Calculated properties

PBEsol run on AgTl2KH4 in Imm2 (remark: doubtful: the gap is so narrow that the bands may be inverted) finished: average electron effective mass = 0.33 m0
DD-PBE0 run on VHfF6 in Fm-3m, chromium-on-vanadium substitution (Cr_V), 1 in 4 (remark: doubtful) finished: calculated largest spacing between adjacent energy levels near the Fermi level = 5.819 eV
r²SCAN run on trisodium nitride in Pm-3m, neutral missing nitrogen atom (v_N), 32-atom cell, N-rich finished: formation energy E_f = 0.02 eV
PBEsol run on Cu2Ni(0001) in P-3m1, 6.1 Å film finished: WF = 5.04 eV
LDA run on Zn2Cu7 in P-62m, neutral missing copper atom (v_Cu) (12-fold site), 27-atom cell finished: density of states N(E) averaged over approximately E_F ± 0.4 eV = 0.286 states/eV per atom
LDA run on InHf2N in R-3m, boron-on-nitrogen substitution (B_N), 1 in 7 finished: density of states N(E) averaged over approximately E_F ± 0.4 eV = 0.361 states/eV per atom
r²SCAN run on Cu2Ni5Ti in I4/mmm, neutral missing titanium atom (v_Ti), 32-atom cell finished: density of states N(E) averaged over approximately E_F ± 0.4 eV = 0.760 states/eV per atom, spin polarisation near the Fermi level = -36.20 %, largest atomic spin magnetic moment = 0.446 μ_B
PBEsol run on WNb4Si3 in I4/mcm (remark: without LO-TO splitting) finished: highest-frequency Γ mode without LO–TO splitting = 422 cm-1
r²SCAN run on Sc2TaC2 in C2/c finished: cell length a = 5.585 Å, b-axis lattice constant = 9.773 Å, c-axis length = 5.601 Å, crystal density = 6.727 g/cm3, mean nearest-neighbour (NN) spacing = 2.179 Å, β (conventional cell) = 107.8 degrees
r²SCAN run on BiBa7Sb2O2 in I4/mmm, neutral missing oxygen atom (v_O), 24-atom cell finished: mean radial displacement of the defect's first coordination shell (positive outward) = 0.090 Å, maximum change in position of a host atom = 0.203 Å
r2SCAN+rVV10 run on TiO2-II in Pbcn, Ag substituting for Ti, 1 in 8 finished: substitution energy = 11.62 eV
WC run on Cs4HClBr2 in P2/m, sulfur-on-chlorine substitution (S_Cl), 1 in 4 finished: net μ_spin per cell = 1 μ_B, largest atomic spin magnetic moment = 0.647 μ_B
r2SCAN+SOC run on Zn3LaSi(100) in I4mm, 4.2 Å film finished: calculated energy gap = 0.00 eV
r²SCAN run on HfTiGe in I4/mmm, neutral B interstitial, 30-atom cell, from the pure elements finished: formation energy E_f = -0.39 eV
HSE06 run on FeCrCoO4 in Imma, lead-on-iron substitution (Pb_Fe), 1 in 4 (remark: not the ground state) finished: density of states N(E) averaged over approximately E_F ± 0.4 eV = 0.007 states/eV per atom, net μ_spin per cell = 38 μ_B, largest atomic spin magnetic moment = 4.050 μ_B
r²SCAN run on InAgCdMgS4 in Cm finished: avg. distance from Mg to its 4 NNs = 2.455 Å, avg. distance from Cd to its 4 NNs = 2.547 Å